{"formula": "tetragonal Br1 Cl3 Cs1 Mg1 Rb1", "sg": "I4mm", "xc": "r²SCAN", "cell volume per atom [Å3/atom]": 32}